When zinc-blende aluminum nitride (110) (film 10.8 angstroms in thickness) is calculated with PBEsol, the mean nearest-neighbour distance is 1.856 Å, the film thickness t from the outermost nuclear positions is 9.274 Å and the shortest interatomic distance d$_{min}$ is 1.788 Å.

We ran PBE on a (001) film of KO4Cl (about 7 Å thick, with S for the outermost O) and found that its mean nearest-neighbour distance is 1.793 Å, its thickness d from the bottommost to the topmost atom is 7.720 Å and its distance from a substituted site to the nearest host atom in the film is 1.954 Å.

When Ba$_2$LaNbO$_6$ (010) in C2/m (film 12.3 angstroms in thickness) is calculated with PBE, the mean nearest-neighbour distance is 2.179 Å, the film thickness t from the outermost nuclear positions is 11.52 Å and the shortest interatomic distance d$_{min}$ is 1.843 Å.

We ran PBEsol on the (111) surface of alpha′-Ag3In in Pm-3m (9.6 Å film) and found that its mean nearest-neighbour distance is 2.902 Å, its film thickness t from the outermost nuclear positions is 7.626 Å and its shortest interatomic distance d$_{min}$ is 2.894 Å.

When Ru$_3$Ga$_4$ (001) in C2/m (film 4.8 angstroms in thickness) is calculated with PBEsol, the mean nearest-neighbour distance is 2.487 Å, the film thickness t from the outermost nuclear positions is 3.170 Å and the shortest interatomic distance d$_{min}$ is 2.485 Å.

We ran PBEsol on the (010) surface of WMo in Cmmm (13.4 Å film) and found that its mean nearest-neighbour distance is 2.671 Å, its film thickness t from the outermost nuclear positions is 10.98 Å and its shortest interatomic distance d$_{min}$ is 2.638 Å.

We ran PBEsol on the (10-10) surface of hcp La in P63/mmc (6.3 Å film) and found that its mean nearest-neighbour distance is 3.534 Å, its film thickness t from the outermost nuclear positions is 3.865 Å and its shortest interatomic distance d$_{min}$ is 3.534 Å.

When CoAgCu$_2$ (110) in P4/mmm (film 3.8 angstroms in thickness) is calculated with PBE, the mean nearest-neighbour distance is 2.449 Å, the film thickness t from the outermost nuclear positions is 2.220 Å and the shortest interatomic distance d$_{min}$ is 2.312 Å.